DFT results

## B11 ZrAg(001) surface (space group P4/nmm), 6.5 Å film
r²SCAN+rVV10 results
calculated energy band gap: 0.00 eV

## ReSTe(001) surface (space group F-43m), 10.0 Å film
GGA-PBE results
calculated energy band gap: 0.00 eV